First-principles data

orthorhombic CsHg2TlTe4 (No. 23); CAM-B3LYP; strong-absorption edge at α = 10 × 10⁴ cm⁻¹ 4.593 eV; spectral reflectance at 589 nm 15.67 %; n at 589 nm 2.311; imaginary part of the refractive index at 589 nm 0.000; n at 193 nm 2.534; imaginary part of the refractive index at 193 nm 1.480
tetragonal ordered La4Si0.5Ge2.5 (No. 82), As substitutional on Ge (site 2 of 2), 1 in every 10 substituted; r²SCAN; near-Fermi-level density of states (DOS, window half-width ≈ 0.4 eV) 0.572 states/eV per atom
Ca2MgAsSb (Cmc21), (100) surface, 8.8 Å film; HSE12s+SOC; computed minimum direct band gap 1.057 eV
tetragonal CuHg2GaS4 (No. 82), Ag substitutional on Hg (site 2 of 2), 10% Ag-doped; r²SCAN; unit cell dimension a 5.665 angstrom; lattice constant c 10.90 angstrom; mean distance between the dopant and its 4 nearest neighbours 2.544 angstrom; relative change in volume per atom -0.551 %
4Hc-TaSe2 (No. 186), Sn substitutional on Se (site 1 of 4), 1 in every 24 substituted; r²SCAN+D3(BJ); unit cell dimension a 3.433 angstrom; lattice constant c 25.35 angstrom; mean distance between the dopant and its 3 nearest neighbours 2.907 angstrom; relative change in volume per atom -1.974 %
Ba2Zn4Ga3Ge (C222), neutral Ge-on-Ga antisite (5-fold site), 30-atom cell, from the pure elements; HSE (remark: doubtful: it includes the strain energy of another functional's geometry); formation energy E_f -0.4 eV
tetragonal PdPtSn4 (No. 123); PBEsol+DMFT; maximum dynamically screened moment of a d shell in the paramagnetic state 0.023 μ_B; max. instantaneous d moment 0.711 μ_B; quasiparticle mass enhancement 1.004
orthorhombic Ba2SrS3 (No. 71); r²SCAN+D4; computed energy gap 2.6 eV
tetragonal HfIr2In (No. 139), neutral In antisite on the Hf site, calculated in a cell of 32 atoms; r²SCAN; average nearest-neighbor outward relaxation at the defect site 0.007 angstrom; maximum atomic displacement in the host lattice 0.015 angstrom
CsBr, (10-10) thin film, approx. thickness 13 Å, Tl instead of the outermost Cs; N12; VBM depth below vacuum 5.4 eV
rhombohedral Sr2PdAl(11-20) (No. 160), 17.4 Å thick film; GGA-PBEsol; near-Fermi-level density of states (DOS, window half-width ≈ 0.2 eV) 0.804 states/eV per atom
trigonal Ta4Al2CN(11-20) (No. 164), 6.0 Å thick film; HISS (remark: doubtful: it includes the strain energy of another functional's geometry); surface formation energy 2.8 J m-2
CsLiZrF6 (P312), (11-20) surface, 5.5 Å film; r²SCAN; electron affinity (EA) 1.8 eV
tetragonal LaMn2BSi2 (No. 123), Ga substitutional on Si, 1 in every 8 substituted; r²SCAN (remark: doubtful); near-Fermi-level density of states (DOS, window half-width ≈ 0.4 eV) 0.377 states/eV per atom; electron spin polarization in an energy window around E_F 1.15 %; cell spin magnetic moment 7.617 μ_B
tetragonal MgPtPd2 (No. 123), Li substitutional on Pd, 1 in every 16 substituted; r²SCAN+rVV10+SOC (remark: doubtful: it includes the strain energy of another functional's geometry); ΔE_sub -0.3 eV
monoclinic W2Mo7Pt3 (No. 6), neutral Pt antisite on the Mo site (site 1 of 4), calculated in a cell of 24 atoms; HSE; near-Fermi-level density of states (DOS, window half-width ≈ 0.4 eV) 0.579 states/eV per atom
tetragonal ZrTiAs (No. 139); HSE; cell volume per atom 17 Å^3/atom
Ba2IrCuS4O2 (C2/m); MACE-MPA-0 (machine-learned potential) (remark: doubtful: the cell and its end members may not have kept one structure); mixing energy relative to Ba2IrCuO6 and Ba2IrCuS6 in the I4/m structure -11.86 meV/atom
orthorhombic Pd2Au3In8(0 1 0) (No. 65), 13.0 Å thick film; DFT-LDA; surface formation energy 1.2 J m-2
trigonal In4Ga2Te3Se3 (No. 156), neutral vacancy on the Se sublattice (site 3 of 3), 36-site supercell, all Δμ = 0 relative to the elemental phases; PET-OMat-S+D3(BJ) (machine-learned potential); formation energy E_f 2.4 eV
monoclinic HfO2 (P21/c); HSE; computed widest DOS gap near the Fermi level E_F 5.719 eV; computed occupied-unoccupied gap 5.719 eV [lab value: band gap = 5.7 eV (monoclinic)]
MgIrGe (P4/nmm), (100) surface, 6.1 Å film; BLYP (remark: doubtful: it includes the strain energy of another functional's geometry); surface formation energy 0.8 J m-2
rhombohedral ordered Sn0.25Ge0.75(11-20) (No. 160), H-terminated 8.3 Å slab; optB86b-vdW (remark: doubtful: it includes the strain energy of another functional's geometry); E_surf with the bulk solid and H2 molecules as reference states 0.537 J m-2
hexagonal V4SnC2Se(11-20) (No. 187), 6.2 Å thick film; r²SCAN; work function 4.3 eV